Simulation summary

Calculations on the (1 1 0) surface of ScHfRhCo intermetallic [F4̄3m] (t_film = 11.2 Å) with optB86b-vdW yield a WF of 4.25 eV.